{"compound": "RuSb", "space_group": "Pnma", "method": "r²SCAN", "mass density [g/cm3]": 10.00, "formation energy with respect to competing phases [meV atom⁻¹]": 65, "cohesion energy [eV atom⁻¹]": 4.57, "DOS at EF [per eV per atom]": 0.94}
{"compound": "TlRuO4", "space_group": "P-1", "method": "r²SCAN", "mass density [g/cm3]": 8.32, "formation energy with respect to competing phases [meV atom⁻¹]": 11, "cohesion energy [eV atom⁻¹]": 4.24, "DOS at EF [per eV per atom]": 0.05}
{"compound": "Fe2AlSi4", "space_group": "Fmm2", "method": "r²SCAN", "mass density [g/cm3]": 4.80, "cohesion energy [eV atom⁻¹]": 4.46, "DOS at EF [per eV per atom]": 0.174}
{"compound": "Na4Cd2SnSiS8", "space_group": "P1", "method": "r2SCAN+rVV10", "mass density [g/cm3]": 2.97, "formation energy with respect to competing phases [meV atom⁻¹]": 42, "cohesion energy [eV atom⁻¹]": 3.50}